DFT results

Within r²SCAN, CoLaN3 in C2/m is found to have a heat of formation of -0.6 eV per atom.